Calculated properties

InGaZnO4 quenched into the amorphous state at 3 K ps⁻¹, O atom (bonded to 2 Ga and 1 Zn; 2.92 Å from the defect) at an O vacancy holding two H (charge +2; as one H on metal and a hydroxyl; the missing O was bonded to 2 In, 1 Ga and 1 Zn; nearest metals Ga at 1.9 Å, Zn at 2.1 Å, In at 2.3 Å, In at 2.5 Å and Zn at 3.3 Å); LAK on r²SCAN geometries (remark: such values missed their lab check; a learned potential made the glass); quadrupole coupling C_Q of ¹⁷O 5.00 MHz